| Crystal | Symmetry | Functional | Remark | B/G | P-wave velocity VP [km/s] | Transverse speed of sound [km/s] | Average speed of sound [km/s] | TD [K] | Minimum lattice thermal conductivity κ_min [W/(m·K)] |
|---|---|---|---|---|---|---|---|---|---|
| Y3Ni2Rh7 | R-3m | r²SCAN | metallic, and in good metals electrons carry most of the heat | 2.75 | 5.31 | 2.63 | 2.95 | 345 | 0.91 |
| PtAlTe4 | C2/m | r2SCAN+rVV10 | metallic, and in good metals electrons carry most of the heat | 2.53 | 3.14 | 1.60 | 1.79 | 180 | 0.40 |
| K2CO3 (potassium carbonate) | P21/c | r²SCAN | - | 2.25 | 4.42 | 2.33 | 2.61 | 312 | 0.81 |
| NiPt3Al2 | Cmmm | r²SCAN | metallic, and in good metals electrons carry most of the heat | 2.77 | 4.84 | 2.39 | 2.68 | 334 | 0.93 |